First-principles data

## reaction Al(dmap)Cl* → AlCl* + dmap* on Al-terminated Ni2Al3(10-11), dmap: 1-dimethylamino-2-propoxide
rev-vdW-DF2 results
remark: DFT didn't follow the whole path
breaking Al-O bond distance at the TS: 2.55 Å
modulus of the imaginary harmonic frequency of the transition structure on a rigid slab: 141 cm-1
zero-point energy contribution to the forward activation barrier: -0.04 eV